H interstitial near the Ge(001) interface with GeO2 (interface 2, 7.7 Å deep in Ge, 2 bonded Ge neighbours when charged +1, 1 when charged -1) was studied in TASK (remark: one site in one model; a metastable level in HSE06; the same calculation in HSE06 missed its lab check), where its transition level above valence band of Ge (+1/0) equals 0.34 eV.
O interstitial near the Ge(001) interface with HfO2 (0.5 Å into the Ge from interface 1, the upper (001) face of Ge against HfO2, bonded to 2 Ge at charge +2, bonded to 1 Ge + 1 Hf at charge -2) was studied in TASK (remark: one site in one model; a metastable level in HSE06; the defect moves or rebonds away from this site; its depth differs with its charge; the same calculation in HSE06 missed its lab check), where its transition level above valence band of Ge (-1/-2) equals 0.18 eV.